Calculated properties

compound & space group & theory & remark & result \\
\hline
LiCaBS3 & P-62c & r²SCAN+rVV10 & - & energy of formation -1.34 eV per atom \\
LiC$_2$H & P2$_1$/m, no. 11 & r²SCAN+rVV10 & without LO-TO splitting & top optical phonon 3389 cm⁻¹ \\
YH & P$\bar{3}$m1, no. 164 & DFT (PBEsol) & - & phonon-limited resistivity at 300 K along the best direction 19.77 μΩ cm; ratio of the highest to the lowest resistivity by direction 3.85; phonon-limited resistivity at 77 K by Ziman's formula 4.72 μΩ cm; rise of the phonon-limited resistivity with temperature at 300 K 0.38 % per K; Drude lifetime of the electrons at 300 K 19.5 fs; plasma energy in PBEsol 3.09 eV \\
Sr5Ca4C9S3 & P21 & BEEF-vdW & - & density 3.21 g/cm³ \\